* oxygen at an interstitial site near the junction of orthorhombic-phase Hf0.5Zr0.5O2(100) and amorphous SiO2, 3.0 Å into the orthorhombic Hf0.5Zr0.5O2 from interface 2, bonded to 1 Hf + 2 Zr at charge +1, bonded to 1 Hf + 2 Zr at charge -2: DFT-r2SCAN (remark: one site in one model; the defect moves or rebonds away from this site; its depth differs with its charge; the same calculation in HSE06 missed its lab check) (0/-2) charge transition level above the VBM of orthorhombic Hf0.5Zr0.5O2 1.58 eV
* hydrogen at an interstitial site near the junction of orthorhombic-phase Hf0.5Zr0.5O2(100) and amorphous Al2O3, 6.4 Å into the orthorhombic Hf0.5Zr0.5O2 from interface 1, bonded to 1 O at charge +1, bonded to 1 Hf + 2 Zr at charge -1: DFT-r2SCAN (remark: one site in one model; a metastable level in HSE06; the H stays a proton, with its electrons on the stack's own atoms; the same calculation in HSE06 missed its lab check) (+1/0) charge transition level above the VBM of orthorhombic Hf0.5Zr0.5O2 4.29 eV, (0/-1) charge transition level above the VBM of orthorhombic Hf0.5Zr0.5O2 1.85 eV